First-principles data

Q: What does r²SCAN+rVV10 give for ordered MgTe0.75Se0.25 [P-4m2, tetragonal]?
A: The cell volume per atom is 31.4 Å^3/atom.

Q: What does DD-RSH-CAM with spin-orbit coupling give for Na2SiTeO6 [P-1]?
A: The calculated bandgap is 6.74 eV.

Q: What does VASP (PBE-MBD) give for CF2I2?
A: The E_lat is 45.5 kJ mol⁻¹ and the volume occupied by one mole is 81.6 cm³/mol.

Q: What does r²SCAN give for MAX-phase Ti2GaN?
A: The cell volume per atom is 12.9 Å^3/atom.

Q: What does r²SCAN give for K2Zn(SO3)2 [R-3m, rhombohedral]?
A: The calculated density is 3.37 g/cm3 and the E_coh is 4.08 eV per atom.

Q: What does r²SCAN give for a (100) slab of Ti6Ge5 [Ibam, orthorhombic] (remark: on (100), nearest to Ti)?
A: The r2SCAN E_act for H2_ads dissociation is 0.12 eV and the r2SCAN transition-state energy for H2 dissociation is -0.27 eV.

Q: What does r²SCAN give for Th27As2O51 [I-4m2, tetragonal]?
A: The calculated density is 9.76 g/cm3, the decomposition energy (negative if stable) is 98 meV/atom and the E_coh is 7.87 eV per atom.

Q: What does r²SCAN give for sodium beryllate [P21/c, monoclinic]?
A: The calculated density is 2.48 g/cm3, the decomposition energy (negative if stable) is -12 meV/atom and the E_coh is 4.40 eV per atom.

Q: What does HSE give for Cs3SrSnCl7 [I4mm, tetragonal]?
A: The calculated direct band gap is 2.19 eV.

Task: estimate the r²SCAN result for Y4Ti3RuSi4 [P-42m].
Answer: cell volume per atom 19.9 Å^3/atom

Task: estimate the HSE result for (111)-oriented diamond with surface coverages of ⅓ OH and ⅔ H under an applied strain of −1%.
Answer: ionisation potential 4.39 eV

Task: estimate the r²SCAN result for BaCuC [C2/m, monoclinic].
Answer: cell volume per atom 23.7 Å^3/atom

Q: What does our DFT code (r²SCAN) give for hexagonal 4H-SiC with Sc at a doping level of 10^16.1 cm⁻³ (growth conditions: 2200 °C, anion share 1)?
A: The log10 p (cm^-3) is 14.71, the acceptor level EA is 0.357 eV, the solid solubility as log10(atoms/cm³) is 18.37 and the dopant chemical potential relative to saturation is -1.13 eV.

Task: estimate the r²SCAN result for Sr2Pd6Sb [C2/m, monoclinic].
Answer: K0 97 GPa

Task: estimate the r²SCAN result for NaCaAcCl6 [P3, trigonal].
Answer: magnetic moment 0.00 μB per atom

Task: estimate the PBEsol energies in the five-frequency model result for Sb in a dilute Cu–Sb alloy at 330 °C and −1.5 GPa (remark: positive pressure is hydrostatic tension).
Answer: activation energy Ea of the impurity diffusion coefficient 1.80 eV